Relaxed structures from a DFT study of TiI4 adsorbed on Al-terminated Al3Ti(110) precovered with 17.1 Al per nm²

They can include metastable forms and reference structures, such as a clean host or a free molecule. Learned potentials proposed many of the starting structures, and made any amorphous part.

A slab (Al90I4Ti19), relaxed in rev-vdW-DF2 with the first 48 atoms held:
113
Lattice="10.842 0 0 -2.7105 12.9145 0 0 0 27.5" pbc="T T F"
Al 1.355 2.152 6
Al 4.066 2.152 6
Al 6.776 2.152 6
Al 9.487 2.152 6
Al -1.355 6.457 6
Al 1.355 6.457 6
Al 4.066 6.457 6
Al 6.776 6.457 6
Al -1.355 10.762 6
Al 1.355 10.762 6
Al 4.066 10.762 6
Al 6.776 10.762 6
Al 0 0 7.355
Ti 2.711 0 7.355
Al 5.421 0 7.355
Ti 8.132 0 7.355
Ti 0 4.305 7.355
Al 2.71 4.305 7.355
Ti 5.421 4.305 7.355
Al 8.132 4.305 7.355
Al 0 8.61 7.355
Ti 2.711 8.61 7.355
Al 5.421 8.61 7.355
Ti 8.131 8.61 7.355
Al 1.355 2.152 8.71
Al 4.066 2.152 8.71
Al 6.776 2.152 8.71
Al 9.487 2.152 8.71
Al -1.355 6.457 8.71
Al 1.355 6.457 8.71
Al 4.066 6.457 8.71
Al 6.776 6.457 8.71
Al -1.355 10.762 8.71
Al 1.355 10.762 8.71
Al 4.066 10.762 8.71
Al 6.776 10.762 8.71
Ti 0 0 10.066
Al 2.711 0 10.066
Ti 5.421 0 10.066
Al 8.132 0 10.066
Al 0 4.305 10.066
Ti 2.71 4.305 10.066
Al 5.421 4.305 10.066
Ti 8.132 4.305 10.066
Ti 0 8.61 10.066
Al 2.711 8.61 10.066
Ti 5.421 8.61 10.066
Al 8.131 8.61 10.066
Al 1.347 2.146 11.388
Al 9.482 2.146 11.406
Al 4.064 2.151 11.393
Al 6.763 2.15 11.415
Al 1.347 6.463 11.39
Al 4.063 6.458 11.392
Al 6.765 6.458 11.414
Al 9.483 6.464 11.406
Al -1.36 10.761 11.411
Al 1.352 10.761 11.412
Al 4.062 10.766 11.414
Al 6.77 10.761 11.41
Ti 2.705 0.004 12.75
Ti 8.119 0.003 12.758
Ti -0.01 4.306 12.756
Ti 5.399 4.305 12.805
Al 8.114 4.306 12.816
Al -0.012 8.627 12.821
Ti 2.704 8.607 12.755
Al 5.411 8.63 12.822
Ti 8.117 8.608 12.758
Al 2.701 12.889 12.832
Al 8.122 12.899 12.815
Al 2.682 4.305 12.851
Al 4.073 2.098 14.029
Al 4.075 6.511 14.028
Al 1.376 2.126 14.057
Al 6.794 2.128 14.115
Al 9.528 2.105 14.099
Al -1.315 6.504 14.103
Al 1.377 6.483 14.064
Al 6.795 6.482 14.112
Al -1.331 10.754 14.143
Al 1.379 10.776 14.148
Al 6.803 10.781 14.138
Al 4.091 10.737 14.154
Al 2.826 0.01 15.568
Al 0.414 4.306 15.571
Al 5.866 4.317 15.606
Al 8.582 4.299 15.586
Al 2.812 8.603 15.587
Al 8.264 8.64 15.593
Al 5.547 12.872 15.609
Al 3.142 4.303 15.693
Al 0.117 8.69 15.683
Al 5.58 8.713 15.668
Al -2.592 12.838 15.66
Al 2.872 12.794 15.703
Al 4.31 2.022 16.726
Al 4.288 6.598 16.724
Al 1.476 2.06 16.883
Al 9.704 2.091 16.867
Al -1.143 6.504 16.87
Al 1.469 6.541 16.897
Al 7.028 2.175 16.975
Al 7.031 6.431 16.969
Al 4.165 10.735 17.012
Al -1.256 10.764 16.993
Al 1.447 10.764 16.996
Al 6.879 10.768 17.013
Ti 4.857 4.334 18.158
I 2.84 2.34 19.296
I 2.699 6.094 19.323
I 6.718 2.549 19.623
I 6.598 6.288 19.619

A slab (Al90I4Ti19, net moment 0.7 μB), relaxed in rev-vdW-DF2 with the first 48 atoms held:
113
Lattice="10.842 0 0 -2.7105 12.9145 0 0 0 27.5" pbc="T T F"
Al 1.355 2.152 6
Al 4.066 2.152 6
Al 6.776 2.152 6
Al 9.487 2.152 6
Al -1.355 6.457 6
Al 1.355 6.457 6
Al 4.066 6.457 6
Al 6.776 6.457 6
Al -1.355 10.762 6
Al 1.355 10.762 6
Al 4.066 10.762 6
Al 6.776 10.762 6
Al 0 0 7.355
Ti 2.711 0 7.355
Al 5.421 0 7.355
Ti 8.132 0 7.355
Ti 0 4.305 7.355
Al 2.71 4.305 7.355
Ti 5.421 4.305 7.355
Al 8.132 4.305 7.355
Al 0 8.61 7.355
Ti 2.711 8.61 7.355
Al 5.421 8.61 7.355
Ti 8.131 8.61 7.355
Al 1.355 2.152 8.71
Al 4.066 2.152 8.71
Al 6.776 2.152 8.71
Al 9.487 2.152 8.71
Al -1.355 6.457 8.71
Al 1.355 6.457 8.71
Al 4.066 6.457 8.71
Al 6.776 6.457 8.71
Al -1.355 10.762 8.71
Al 1.355 10.762 8.71
Al 4.066 10.762 8.71
Al 6.776 10.762 8.71
Ti 0 0 10.066
Al 2.711 0 10.066
Ti 5.421 0 10.066
Al 8.132 0 10.066
Al 0 4.305 10.066
Ti 2.71 4.305 10.066
Al 5.421 4.305 10.066
Ti 8.132 4.305 10.066
Ti 0 8.61 10.066
Al 2.711 8.61 10.066
Ti 5.421 8.61 10.066
Al 8.131 8.61 10.066
Al 1.352 2.148 11.41
Al 4.067 2.153 11.414
Al 6.776 2.153 11.409
Al 9.484 2.154 11.411
Al 4.06 6.449 11.395
Al 6.784 6.449 11.41
Al -1.353 6.457 11.43
Al 1.358 6.455 11.411
Al -1.349 10.76 11.383
Al 1.356 10.764 11.404
Al 4.066 10.769 11.405
Al 6.78 10.763 11.399
Ti 8.137 0.004 12.729
Ti -0.009 4.292 12.748
Al 5.429 0.008 12.829
Al 2.698 4.271 12.814
Ti 5.414 4.306 12.774
Al 8.123 4.283 12.831
Ti 2.719 8.606 12.752
Al 5.435 8.596 12.773
Ti 8.148 8.632 12.773
Al -2.704 12.906 12.811
Ti 0.007 12.906 12.763
Al 0.025 8.594 12.908
Al -1.357 10.777 14.018
Al 1.374 2.099 14.138
Al 6.777 2.131 14.142
Al 9.488 2.141 14.14
Al 1.313 6.387 14.128
Al 4.019 6.406 14.069
Al 6.756 6.435 14.095
Al 9.457 6.411 14.132
Al 1.349 10.759 14.093
Al 4.04 10.801 14.104
Al 6.745 10.78 14.086
Al 4.083 2.118 14.151
Al 2.37 8.529 15.519
Al 5.086 8.56 15.474
Al 7.902 8.647 15.521
Al 10.805 0.006 15.605
Al 2.778 4.123 15.641
Al 0.059 4.157 15.571
Al 5.484 4.261 15.644
Al 5.389 12.888 15.57
Al 8.17 4.186 15.673
Al -0.001 12.836 15.651
Al 2.69 12.892 15.695
Al -0.268 8.201 16.048
Al -1.394 10.733 16.754
Al 4.061 6.325 16.867
Al 6.863 6.478 16.861
Al 6.545 10.579 16.946
Al 3.934 10.71 16.899
Al 1.358 2.047 16.999
Al 4.089 2.062 16.997
Al 6.789 2.092 16.999
Al 9.498 2.052 16.995
Al 1.464 6.158 16.968
Al 1.3 10.622 17.007
Al 9.577 5.962 17.2
Ti 8.635 8.441 18.134
I 0.505 9.148 19.249
I 8.07 11.308 19.238
I 6.052 7.893 19.255
I 9.41 5.946 19.86

A slab (Al90I4Ti19, net moment 0.7 μB), relaxed in rev-vdW-DF2 with the first 48 atoms held:
113
Lattice="10.842 0 0 -2.7105 12.9145 0 0 0 27.5" pbc="T T F"
Al 1.355 2.152 6
Al 4.066 2.152 6
Al 6.776 2.152 6
Al 9.487 2.152 6
Al -1.355 6.457 6
Al 1.355 6.457 6
Al 4.066 6.457 6
Al 6.776 6.457 6
Al -1.355 10.762 6
Al 1.355 10.762 6
Al 4.066 10.762 6
Al 6.776 10.762 6
Al 0 0 7.355
Ti 2.711 0 7.355
Al 5.421 0 7.355
Ti 8.132 0 7.355
Ti 0 4.305 7.355
Al 2.71 4.305 7.355
Ti 5.421 4.305 7.355
Al 8.132 4.305 7.355
Al 0 8.61 7.355
Ti 2.711 8.61 7.355
Al 5.421 8.61 7.355
Ti 8.131 8.61 7.355
Al 1.355 2.152 8.71
Al 4.066 2.152 8.71
Al 6.776 2.152 8.71
Al 9.487 2.152 8.71
Al -1.355 6.457 8.71
Al 1.355 6.457 8.71
Al 4.066 6.457 8.71
Al 6.776 6.457 8.71
Al -1.355 10.762 8.71
Al 1.355 10.762 8.71
Al 4.066 10.762 8.71
Al 6.776 10.762 8.71
Ti 0 0 10.066
Al 2.711 0 10.066
Ti 5.421 0 10.066
Al 8.132 0 10.066
Al 0 4.305 10.066
Ti 2.71 4.305 10.066
Al 5.421 4.305 10.066
Ti 8.132 4.305 10.066
Ti 0 8.61 10.066
Al 2.711 8.61 10.066
Ti 5.421 8.61 10.066
Al 8.131 8.61 10.066
Al 1.36 2.153 11.398
Al 4.072 2.151 11.384
Al 6.778 2.155 11.404
Al 9.487 2.159 11.405
Al -1.356 6.458 11.409
Al 1.353 6.459 11.411
Al 4.063 6.453 11.41
Al 6.777 6.459 11.414
Al -1.348 10.755 11.41
Al 1.358 10.762 11.429
Al 4.068 10.76 11.411
Al 6.77 10.754 11.395
Ti 0.006 4.309 12.729
Ti 2.702 8.598 12.748
Ti 2.727 0.022 12.775
Al 2.717 4.297 12.811
Ti 5.428 4.298 12.763
Al 8.139 4.315 12.831
Al -0.008 8.589 12.83
Al 5.41 8.577 12.812
Ti 8.125 8.612 12.773
Al -2.697 12.902 12.774
Ti 5.43 12.911 12.751
Al 2.737 12.902 12.907
Al 4.064 2.169 14.018
Al 1.323 2.173 14.086
Al 6.77 2.152 14.093
Al 9.46 2.193 14.105
Al 1.354 6.448 14.14
Al 4.083 6.407 14.139
Al 9.485 6.438 14.142
Al -1.375 10.743 14.094
Al 1.326 10.716 14.131
Al 4.025 10.695 14.126
Al 6.729 10.712 14.069
Al 6.792 6.427 14.151
Al 2.475 0.049 15.525
Al 5.078 12.84 15.519
Al 7.792 12.869 15.476
Al 5.419 4.237 15.647
Al -0.036 4.288 15.569
Al 2.67 4.319 15.608
Al 5.479 8.437 15.637
Al 2.761 8.468 15.569
Al 8.184 8.571 15.645
Al 8.108 4.29 15.699
Al 0.027 8.5 15.667
Al 2.439 12.52 16.038
Al 4.029 2.134 16.751
Al 1.118 1.983 16.943
Al 9.349 2.109 16.899
Al 6.761 10.637 16.867
Al -1.285 10.798 16.863
Al 6.719 2.019 17.01
Al -1.346 6.408 16.998
Al 1.362 6.369 16.993
Al 4.066 6.363 16.998
Al 6.794 6.378 16.997
Al 4.164 10.474 16.966
Al 1.436 10.28 17.181
Ti 0.509 12.755 18.138
I 2.656 2.7 19.232
I 5.927 0.539 19.25
I -2.075 12.212 19.259
I 1.272 10.252 19.843

A slab (Al90I4Ti19), relaxed in rev-vdW-DF2 with the first 48 atoms held:
113
Lattice="10.842 0 0 -2.7105 12.9145 0 0 0 27.5" pbc="T T F"
Al 1.355 2.152 6
Al 4.066 2.152 6
Al 6.776 2.152 6
Al 9.487 2.152 6
Al -1.355 6.457 6
Al 1.355 6.457 6
Al 4.066 6.457 6
Al 6.776 6.457 6
Al -1.355 10.762 6
Al 1.355 10.762 6
Al 4.066 10.762 6
Al 6.776 10.762 6
Al 0 0 7.355
Ti 2.711 0 7.355
Al 5.421 0 7.355
Ti 8.132 0 7.355
Ti 0 4.305 7.355
Al 2.71 4.305 7.355
Ti 5.421 4.305 7.355
Al 8.132 4.305 7.355
Al 0 8.61 7.355
Ti 2.711 8.61 7.355
Al 5.421 8.61 7.355
Ti 8.131 8.61 7.355
Al 1.355 2.152 8.71
Al 4.066 2.152 8.71
Al 6.776 2.152 8.71
Al 9.487 2.152 8.71
Al -1.355 6.457 8.71
Al 1.355 6.457 8.71
Al 4.066 6.457 8.71
Al 6.776 6.457 8.71
Al -1.355 10.762 8.71
Al 1.355 10.762 8.71
Al 4.066 10.762 8.71
Al 6.776 10.762 8.71
Ti 0 0 10.066
Al 2.711 0 10.066
Ti 5.421 0 10.066
Al 8.132 0 10.066
Al 0 4.305 10.066
Ti 2.71 4.305 10.066
Al 5.421 4.305 10.066
Ti 8.132 4.305 10.066
Ti 0 8.61 10.066
Al 2.711 8.61 10.066
Ti 5.421 8.61 10.066
Al 8.131 8.61 10.066
Al 1.367 2.159 11.41
Al 4.067 2.159 11.396
Al 6.784 2.16 11.403
Al 9.488 2.159 11.411
Al -1.353 6.457 11.412
Al 1.356 6.455 11.409
Al 4.065 6.453 11.406
Al 6.778 6.46 11.411
Al -1.352 10.758 11.404
Al 1.357 10.762 11.424
Al 4.071 10.763 11.418
Al 6.778 10.757 11.385
Ti 2.717 0.007 12.745
Ti 5.435 4.307 12.747
Ti 2.703 8.596 12.738
Ti 8.133 8.623 12.737
Al 0.015 0.006 12.806
Ti 8.152 -0.001 12.752
Ti 0.013 4.311 12.753
Al 2.725 4.324 12.817
Al 8.14 4.328 12.837
Al -0.003 8.593 12.84
Al 5.413 8.591 12.821
Al 5.443 0.011 12.895
Al 4.056 2.201 14.049
Al 6.771 10.737 14.049
Al 1.33 2.2 14.105
Al 6.754 2.179 14.101
Al 9.449 2.198 14.113
Al 4.077 6.441 14.141
Al -1.355 6.476 14.147
Al 1.357 6.478 14.147
Al 6.786 6.476 14.136
Al 1.341 10.729 14.126
Al -1.366 10.753 14.079
Al 4.05 10.751 14.131
Al 2.521 0.144 15.485
Al 8.142 8.699 15.542
Al 10.579 0.041 15.564
Al 7.862 0.054 15.556
Al 5.441 4.321 15.597
Al -0.012 4.38 15.617
Al 2.729 8.576 15.559
Al 2.674 4.415 15.666
Al 8.141 4.417 15.706
Al 0.005 8.624 15.722
Al 5.425 8.555 15.65
Al 2.468 12.789 15.843
Al 4.023 2.347 16.762
Al 9.431 2.251 16.876
Al 4.048 10.689 16.884
Al 6.631 10.765 16.856
Al -1.224 10.906 16.875
Al 1.307 2.118 17.017
Al 6.796 2.223 16.995
Al 1.35 6.499 17.005
Al 4.068 6.485 16.997
Al 6.782 6.516 16.977
Al -1.354 6.554 17.001
Al 1.443 10.495 17.161
Ti 3.425 0.1 18.036
I 7.987 10.454 19.152
I 5.832 1.099 19.341
I 1.431 1.193 19.647
I 1.216 10.691 19.867

A slab (Al90I4Ti19, net moment 0.6 μB), relaxed in rev-vdW-DF2 with the first 48 atoms held:
113
Lattice="10.842 0 0 -2.7105 12.9145 0 0 0 27.5" pbc="T T F"
Al 1.355 2.152 6
Al 4.066 2.152 6
Al 6.776 2.152 6
Al 9.487 2.152 6
Al -1.355 6.457 6
Al 1.355 6.457 6
Al 4.066 6.457 6
Al 6.776 6.457 6
Al -1.355 10.762 6
Al 1.355 10.762 6
Al 4.066 10.762 6
Al 6.776 10.762 6
Al 0 0 7.355
Ti 2.711 0 7.355
Al 5.421 0 7.355
Ti 8.132 0 7.355
Ti 0 4.305 7.355
Al 2.71 4.305 7.355
Ti 5.421 4.305 7.355
Al 8.132 4.305 7.355
Al 0 8.61 7.355
Ti 2.711 8.61 7.355
Al 5.421 8.61 7.355
Ti 8.131 8.61 7.355
Al 1.355 2.152 8.71
Al 4.066 2.152 8.71
Al 6.776 2.152 8.71
Al 9.487 2.152 8.71
Al -1.355 6.457 8.71
Al 1.355 6.457 8.71
Al 4.066 6.457 8.71
Al 6.776 6.457 8.71
Al -1.355 10.762 8.71
Al 1.355 10.762 8.71
Al 4.066 10.762 8.71
Al 6.776 10.762 8.71
Ti 0 0 10.066
Al 2.711 0 10.066
Ti 5.421 0 10.066
Al 8.132 0 10.066
Al 0 4.305 10.066
Ti 2.71 4.305 10.066
Al 5.421 4.305 10.066
Ti 8.132 4.305 10.066
Ti 0 8.61 10.066
Al 2.711 8.61 10.066
Ti 5.421 8.61 10.066
Al 8.131 8.61 10.066
Al 1.352 2.148 11.41
Al 4.067 2.154 11.414
Al 6.776 2.153 11.409
Al 9.485 2.154 11.411
Al 4.06 6.449 11.395
Al 6.784 6.449 11.41
Al -1.353 6.457 11.43
Al 1.358 6.455 11.411
Al -1.349 10.761 11.383
Al 1.356 10.764 11.404
Al 4.066 10.769 11.405
Al 6.78 10.763 11.398
Ti 8.137 0.005 12.729
Ti -0.008 4.293 12.749
Al 5.429 0.009 12.83
Al 2.699 4.271 12.813
Ti 5.415 4.307 12.775
Al 8.124 4.283 12.831
Ti 2.719 8.606 12.751
Al 5.435 8.596 12.773
Ti 8.148 8.632 12.772
Al -2.704 12.906 12.811
Ti 0.008 12.906 12.764
Al 0.025 8.595 12.909
Al -1.357 10.777 14.017
Al 1.375 2.099 14.138
Al 6.777 2.132 14.142
Al 9.488 2.141 14.14
Al 1.313 6.388 14.128
Al 4.019 6.407 14.069
Al 6.757 6.435 14.095
Al 9.457 6.412 14.133
Al 1.349 10.759 14.093
Al 4.041 10.801 14.105
Al 6.745 10.78 14.086
Al 4.083 2.117 14.151
Al 2.37 8.531 15.52
Al 5.087 8.561 15.474
Al 7.902 8.647 15.52
Al 10.804 0.006 15.606
Al 2.778 4.125 15.639
Al 0.059 4.158 15.571
Al 5.485 4.262 15.645
Al 5.388 12.889 15.57
Al 8.171 4.187 15.673
Al -0.001 12.835 15.651
Al 2.69 12.892 15.697
Al -0.268 8.202 16.05
Al -1.396 10.731 16.753
Al 4.062 6.326 16.867
Al 6.866 6.478 16.861
Al 6.544 10.581 16.945
Al 3.933 10.708 16.899
Al 1.358 2.048 16.999
Al 4.088 2.064 16.996
Al 6.789 2.092 16.998
Al 9.499 2.053 16.994
Al 1.466 6.16 16.969
Al 1.3 10.622 17.009
Al 9.578 5.963 17.2
Ti 8.632 8.44 18.134
I 8.054 11.3 19.242
I 6.045 7.882 19.252
I 0.501 9.158 19.252
I 9.414 5.954 19.862
